According to r2SCAN+rVV10, a free-standing (211) film of 5 cation layers cut from antipolar orthorhombic (Pbca) ZrO2 (indexed on a 10.1 × 5.3 × 5.1 Å cell, bare) (remark: not checked against measurements) has a surface stress component parallel to the 7.32 Å lattice vector (positive = tensile) of 3.61 N/m, a surface stress f⊥ (perpendicular to the 7.32 Å cell edge, positive for tension) of 3.62 N/m and an unsigned shear surface stress along the cell's 7.32 Å side of 0.12 N/m.